Rb<sub>4</sub>P<sub>2</sub>Se<sub>9</sub> (C2/c) was studied in HSE, where its calculated VBM–CBM gap equals 2.38 eV.
Within HSE, YMg<sub>2</sub>Ti<sub>3</sub>S<sub>8</sub> (R-3m) is found to have a calculated VBM–CBM gap of 1.66 eV.
Within HSE, Cs<sub>2</sub>LiPS<sub>4</sub> (P-1) is found to have a calculated VBM–CBM gap of 4.01 eV.
Within HSE, K<sub>4</sub>BaPu<sub>3</sub>O<sub>12</sub> (Im-3m) is found to have a calculated VBM–CBM gap of 2.01 eV.
Zr<sub>6</sub>Zn<sub>6</sub>N (Fd-3m) was studied in r²SCAN, where its calculated VBM–CBM gap equals 0.00 eV.
Within HSE, Pd<sub>3</sub>S<sub>8</sub> (R-3) is found to have a calculated VBM–CBM gap of 0.00 eV.
Within HSE, C16H15BrN2O2 (Cc) is found to have a calculated VBM–CBM gap of 2.13 eV.
Within r²SCAN, Mn<sub>2</sub>Ga<sub>2</sub>Ge (C2/m) is found to have a calculated VBM–CBM gap of 0.00 eV.
Within HSE, K<sub>4</sub>NiP<sub>2</sub>S<sub>8</sub> (P-1) is found to have a calculated VBM–CBM gap of 3.02 eV.
Within HSE, C<sub>23</sub>H<sub>15</sub>NO (P-1) is found to have a calculated VBM–CBM gap of 1.94 eV.
Within r²SCAN+rVV10, K<sub>2</sub>Ag<sub>2</sub>HfTe<sub>4</sub> (C222) is found to have a calculated VBM–CBM gap of 1.61 eV.
Within HSE, RbNaMo<sub>3</sub>O<sub>10</sub> (Pnma) is found to have a calculated VBM–CBM gap of 4.30 eV.
LiFeGe<sub>2</sub>O<sub>6</sub> (C2/c) was studied in HSE, where its calculated VBM–CBM gap equals 4.18 eV.
Ac3I2O10 (I4/mmm) was studied in HSE, where its calculated VBM–CBM gap equals 0.40 eV.
Within HSE, RuNb4S8 (P63/mmc) is found to have a calculated VBM–CBM gap of 0.00 eV.
Measurements on SrRuO3 (phase not stated) find a band gap of 0 eV (metallic, no gap). Within r²SCAN, cubic monostrontium ruthenate (Pm-3m) is found to have a calculated VBM–CBM gap of 0.00 eV.